Crystal & Symmetry & System & Functional & Remark & Result \\
\hline
Si$_2$GeSn & Pmm2 & neutral Sn vacancy (V$_\text{Sn}$) (next to 2 Ge and 2 Sn), 32-atom host supercell & HSE12s & - & DOS near E$_F$ (about ±0.4 eV) 0.157 states/eV per atom \\
VTi$_2$Zr$_2$N$_5$ & R-3m & Hf substitutional on Zr (Hf$_\text{Zr}$), 1 in every 8 substituted & DFT-PBEsol & doubtful: the cells may differ in a second way, such as a distortion that only some of them made, so their differences needn't come from the stated change & DOS near E$_F$ (about ±0.4 eV) 0.447 states/eV per atom \\
Sn$_6$Ge$_9$Si & Cm & neutral Ge vacancy (V$_\text{Ge}$) (site 9 of 9), 32-atom host supercell & DFT (r2SCAN) & - & DOS near E$_F$ (about ±0.4 eV) 0.212 states/eV per atom \\
Ti$_2$WHfO$_8$ & Cmmm & - & hybrid DFT (HSE06) & - & calculated VBM–CBM gap 0.0 eV \\
GaCuCl$_2$I$_2$ & P1 & neutral Cu vacancy (V$_\text{Cu}$), 36-atom host supercell & DFT-PBEsol & - & maximum local spin moment 0.125 μB \\
tetragonal Cs2TaClBr5 & No. 107 & substitutional sulfur on the chlorine site, on 1 of 4 sublattice sites & DFT (r2SCAN) & - & DOS near E$_F$ (about ±0.4 eV) 0.684 states/eV per atom \\
Z phase (CrNbN) & - & neutral Nb vacancy (V$_\text{Nb}$), 24-atom cell, μ$_i$ = μ$_i$(pure element) & OFR2 & - & energy of formation 3.1 eV \\
B$_3$As$_2$Sb & I-4m2 & Sn substitutional on As (Sn$_\text{As}$), 1 in every 10 substituted & DFT-PBEsol & - & ΔE$_{sub}$ 1.5 eV \\